| compound | symmetry | theory | remark | K/G | longitudinal sound velocity v<sub>L</sub> [km s⁻¹] | transverse wave speed c<sub>T</sub> [km s⁻¹] | average sound speed v<sub>avg</sub> [km s⁻¹] | Debye characteristic temperature [K] | lower limit of lattice thermal conductivity [W/mK] |
|---|---|---|---|---|---|---|---|---|---|
| hexagonal CuNiBa<sub>2</sub>P<sub>2</sub> | P-6m2, #187 | r2SCAN | metallic, and in good metals electrons carry most of the heat | 1.81 | 4.62 | 2.61 | 2.90 | 305 | 0.68 |
| orthorhombic K<sub>3</sub>YB<sub>2</sub>O<sub>6</sub> | Pnnm, #58 | r2SCAN | - | 3.74 | 5.86 | 2.60 | 2.94 | 357 | 1.0 |
| monoclinic Er<sub>3</sub>Si<sub>3</sub>O<sub>10</sub>F | P2<sub>1</sub>/c, #14 | r2SCAN | - | 2.11 | 6.05 | 3.26 | 3.64 | 473 | 1.3 |
| orthorhombic AlLaO<sub>3</sub> | Cmcm, #63 | r2SCAN | - | 2.03 | 6.43 | 3.51 | 3.92 | 475 | 1.2 |
| orthorhombic Ta<sub>2</sub>HfSb | Cmcm, #63 | r2SCAN | metallic, and in good metals electrons carry most of the heat | 3.14 | 4.10 | 1.94 | 2.18 | 240 | 0.60 |
| monoclinic In<sub>2</sub>AgMg<sub>6</sub> | C2/m, #12 | r2SCAN | metallic, and in good metals electrons carry most of the heat | 2.42 | 4.24 | 2.19 | 2.45 | 263 | 0.62 |
| monoclinic Zn<sub>3</sub>Ag<sub>2</sub>Sr<sub>2</sub> | C2/m, #12 | r2SCAN | metallic, and in good metals electrons carry most of the heat | 2.30 | 3.26 | 1.71 | 1.91 | 196 | 0.44 |
| monoclinic Sc<sub>6</sub>SiAs<sub>2</sub>S<sub>3</sub> | C2/m, #12 | r2SCAN | metallic, and in good metals electrons carry most of the heat | 1.45 | 6.75 | 4.05 | 4.48 | 498 | 1.2 |